First-principles data

| Compound | Space group | Case | Method | Remark | Formation energy [eV] |
|---|---|---|---|---|---|
| orthorhombic ordered Ga₀.₅Al₀.₅P₀.₅As₀.₅ | Pmm2 | neutral phosphorus vacancy (V_P) (site 3 of 3), 24-atom simulation cell, with respect to the elemental phases | SevenNet-l3i5 (machine-learned potential) | doubtful: the cells may differ in a second way, such as a distortion that only some of them made, so their differences needn't come from the stated change | 3.25 |